First-principles data

Compound	Method	Remark	Log10 of the forward rate constant in s⁻¹ (200 °C, per site at unit coverages)	Log10 of the forward rate constant in s⁻¹ (300 °C, per site at unit coverages)	Log10 of the forward rate constant in s⁻¹ (400 °C, per site at unit coverages)	Log10 of the backward rate constant in s⁻¹ (300 °C, per site at unit coverages)
MoH2* + H* → MoH* + H2* on Si-terminated Mo5Si3(110)	harmonic transition-state theory on RPBE//rev-vdW-DF2	a much lower path may exist	-8.0	-4.4	-1.8	-1.0